Calculated properties

r²SCAN+U predicts that Na6CoF8 (space group #225) has an E_form of -2.85 eV per atom.

r²SCAN+U+rVV10 gives RbFeRuCl6 (space group #5) an E_form of -1.23 eV per atom.

r2SCAN predicts that La3Ir7Cu2 (space group #166) has an E_form of -0.59 eV per atom.

r2SCAN gives CaLaFe2Ge4 (space group P1) an E_form of -0.43 eV per atom.

r2SCAN gives Ba6Sn2Ge (space group P-62m) an E_form of -0.69 eV per atom.

r2SCAN gives K2SbF5 (space group P21/c) an E_form of -2.83 eV per atom.

r²SCAN+rVV10 gives Rb2Ni3Te4 (space group #69) an E_form of -0.52 eV per atom.

r²SCAN+U gives CsVO(PO4) (space group P212121) an E_form of -2.56 eV per atom.

r²SCAN+rVV10 predicts that C16H12HgN6O4 (space group #2) has an E_form of -0.01 eV per atom.

r2SCAN predicts that HfNb11 (space group #65) has an E_form of 0.02 eV per atom.

r2SCAN predicts that Ir2B3 (space group #12) has an E_form of -0.11 eV per atom.

r2SCAN predicts that Sr3Zn9Ga2 (space group #71) has an E_form of -0.24 eV per atom.

r2SCAN gives ZrMn6AlSn5 (space group P-6m2) an E_form of -0.17 eV per atom.

r²SCAN+U predicts that ZnNiO(AsO4) (space group #62) has an E_form of -1.34 eV per atom.

r2SCAN gives MnPt4 (space group I4/m) an E_form of -0.35 eV per atom.

r2SCAN gives ZrVSb (space group #139) an E_form of -0.57 eV per atom.

r2SCAN gives Sc3Os2Al (space group #123) an E_form of -0.51 eV per atom.

r²SCAN+rVV10 gives Na2Sc2PaSe6 (space group #12) an E_form of -1.76 eV per atom.

r²SCAN+rVV10 gives RbBr2F (space group #123) an E_form of -1.48 eV per atom.

r²SCAN+U+rVV10 gives K3MnBr5 (space group #140) an E_form of -1.72 eV per atom.

r²SCAN+U gives Cu2Fe3Nb(PO4)6 (space group #1) an E_form of -2.19 eV per atom.

r2SCAN predicts that Rh7Al (space group #225) has an E_form of -0.28 eV per atom.

r2SCAN gives Y4RhPd3 (space group #25) an E_form of -0.90 eV per atom.

r2SCAN predicts that La2Ir2Sn (space group C2/c) has an E_form of -0.86 eV per atom.